First-principles data

Q: What does r2SCAN+U give for MnThO3 (Pnma)?
A: The maximal altermagnetic spin-splitting energy is 0.05 eV, the mean altermagnetic spin-splitting energy ⟨ΔE⟩ is 0.008 eV and the E(lowest non-altermagnetic order) − E(lowest altermagnetic order) is 7.0 meV per magnetic atom.

Task: estimate the r2SCAN result for LiNbO3-type nickel(II) titanate.
Answer: maximal altermagnetic spin-splitting energy 0.12 eV and E(lowest non-altermagnetic order) − E(lowest altermagnetic order) 4.3 meV per magnetic atom

Task: estimate the r2SCAN result for rhombohedral LaCuO3.
Answer: maximal altermagnetic spin-splitting energy 0.12 eV and E(lowest non-altermagnetic order) − E(lowest altermagnetic order) 79.9 meV per magnetic atom

Task: estimate the r2SCAN+U result for monoclinic B1 Cu1 F1 Ni1 O3 (Pc).
Answer: maximal altermagnetic spin-splitting energy 0.14 eV, mean altermagnetic spin-splitting energy ⟨ΔE⟩ 0.030 eV and E(lowest non-altermagnetic order) − E(lowest altermagnetic order) 2.0 meV per magnetic atom